YbTe [Fm-3m] by OFR2 -> elastic constant C33 118 GPa, elastic constant C44 21.8 GPa, elastic constant C66 21.8 GPa